Within rev-vdW-DF2, CH3NHC adsorbed on Ir(111) is found to have a nearest surface Ir distance from adsorbate C of 2.00 Å, a longest C-N bond length in the adsorbate of 1.46 Å, an intramolecular N–H bond length of the adsorbed species of 1.02 Å and an intramolecular C–H bond length of the adsorbed species of 1.10 Å.